{"compound": "bare (110) face of tungsten", "system": "reaction Hf(MeCp)2Me(OMe) → Hf(MeCp)2(OMe)* + Me* (Hf(MeCp)2Me(OMe) = methoxo(methyl)bis(methylcyclopentadienyl)hafnium) at a full inhibitor layer of (dimethylamino)trimethylsilane (bound by SiMe3(NMe2) → SiC5H14N* + ½ H2; 2.0 per nm²), less one molecule per cell,, supercell area of 1.48 nm²", "method": "optB88-vdW//r²SCAN+rVV10", "remark": "not checked against measurements; from a constrained structure, not a true saddle", "transition-state energy (relative to the separated reactants) [eV]": -1.28, "activation barrier (from the adsorbed state) [eV]": 0.34, "shift of the transition-state energy by the inhibitor (inhibited less uninhibited surface, each at its best site) [eV]": 1.13}
{"compound": "amorphous SiO2 with 4.1 OH/nm²", "system": "reaction O-H* + MoCl5 → O-MoCl4* + HCl at a full inhibitor layer of pinacolborane (bound by HBpin + H* → BC6H12O2* + H2; 2.8 per nm²), supercell area of 1.45 nm²", "method": "rev-vdW-DF2//r²SCAN+rVV10", "remark": "not checked against measurements; one patch of a glass that a learned potential made; the reference layer relaxed to a lower form; the slab has a lower form", "transition-state energy (relative to the separated reactants) [eV]": 1.98, "activation barrier (from the adsorbed state) [eV]": 2.56, "shift of the transition-state energy by the inhibitor (inhibited less uninhibited surface, each at its best site) [eV]": 2.29, "reaction energy (from the separated reactants to the adsorbed products) [eV]": 1.75, "reaction energy (from the separated reactants to the separated products) [eV]": 1.84}
{"compound": "bare (0001) face of ruthenium", "system": "reaction AlMe3 → AlMe2* + Me* (AlMe3 = trimethylaluminium) at a full inhibitor layer of aniline (bound by aniline → C6H6N* + ½ H2; 1.9 per nm²), less one molecule per cell,, supercell area of 1.57 nm²", "method": "rev-vdW-DF2//r²SCAN+rVV10", "remark": "not checked against measurements; other bonds change too", "transition-state energy (relative to the separated reactants) [eV]": -2.24, "reaction energy (from the separated reactants to the adsorbed products) [eV]": -2.49}
{"compound": "clean (100) surface of TiN", "system": "reaction HfCl4 → HfCl3* + Cl* at a full inhibitor layer of pyridine (bound by pyridine → C5H4N* + ½ H2; 4.5 per nm²), supercell area of 1.78 nm²", "method": "rev-vdW-DF2//r²SCAN+rVV10", "remark": "not checked against measurements; other bonds change too; the inhibitors move aside, over an unknown barrier; the top may be a constrained point on the way into the layer", "transition-state energy (relative to the separated reactants) [eV]": 1.53, "shift of the transition-state energy by the inhibitor (inhibited less uninhibited surface, each at its best site) [eV]": 3.20}
{"compound": "bare (111) face of copper", "system": "reaction [C2H3O2]* + AlMe2(OiPr) → Me* + [C2H3O2]AlMe(OiPr)* (AlMe2(OiPr) = isopropoxodimethylaluminium) at a full inhibitor layer of acetic acid (bound by AcOH → C2H3O2* + ½ H2; 6.7 per nm²), supercell area of 1.48 nm²", "method": "r²SCAN+rVV10", "remark": "not checked against measurements; from a constrained structure, not a true saddle", "transition-state energy (relative to the separated reactants) [eV]": -0.16, "activation barrier (from the adsorbed state) [eV]": 0.63}
{"compound": "a-Si3N4 with an areal density of 4.3 per nm² for NH2 and 4.3 per nm² for NH", "system": "reaction Mo(CO)6 → Mo(CO)5* + CO at a full inhibitor layer of butylamine (bound by BuNH2 → C4H11N*; 1.7 per nm²), supercell area of 1.16 nm²", "method": "optB88-vdW//r²SCAN+rVV10", "remark": "not checked against measurements; its edge-sharing tetrahedra may be unusually reactive; one patch of a glass that a learned potential made; the reference layer relaxed to a lower form; the slab has a lower form", "transition-state energy (relative to the separated reactants) [eV]": 0.26, "activation barrier (from the adsorbed state) [eV]": 1.04, "shift of the transition-state energy by the inhibitor (inhibited less uninhibited surface, each at its best site) [eV]": -0.17, "reaction energy (from the separated reactants to the adsorbed products) [eV]": -0.48, "reaction energy (from the separated reactants to the separated products) [eV]": -0.16}
{"compound": "amorphous Al2O3 with 7.2 OH/nm²", "system": "reaction [C6H4N3]* + MoO2Cl2 → Cl* + [C6H4N3]MoO2Cl at a full inhibitor layer of benzotriazole (bound by benzotriazole + OH* → C6H4N3* + H2O; 3.6 per nm²), less one molecule per cell,, supercell area of 1.11 nm²", "method": "ωB97M-V//r²SCAN+rVV10", "remark": "not checked against measurements; from a constrained structure, not a true saddle; one patch of a glass that a learned potential made; the slab has a lower form", "transition-state energy (relative to the separated reactants) [eV]": 0.49, "activation barrier (from the adsorbed state) [eV]": 1.82}
{"compound": "amorphous HfO2 with 6.7 OH per nm²", "system": "reaction Hf(NMe2)4 → HfC8H24N4(H)* (in which the surface's O-H bond parts, with what it took from the surface in brackets; Hf(NMe2)4 = tetrakis(dimethylamido)hafnium) at a full inhibitor layer of (dimethylamino)trimethylsilane (bound by SiMe3(NMe2) + H* → SiC3H9* + C2H7N; 2.5 per nm²), less one molecule per cell,, 1.19 nm² cell", "method": "optB88-vdW//r²SCAN+rVV10", "remark": "not checked against measurements; from a constrained structure, not a true saddle; one patch of a glass that a learned potential made", "transition-state energy (relative to the separated reactants) [eV]": -1.06, "activation barrier (from the adsorbed state) [eV]": 0.27, "shift of the transition-state energy by the inhibitor (inhibited less uninhibited surface, each at its best site) [eV]": 1.21}